1. ZrNbSe4 (I-4m2), -1% uniaxial strain along [001]: r2SCAN meta-GGA (remark: doubtful) c-axis Drude plasma frequency 1.738 eV
2. PbSrF6 (R-3m), in the SrGeF6 lattice: r2SCAN meta-GGA minimum optical phonon frequency ω_min at the Γ point (imaginary modes negative) -154.4 cm^-1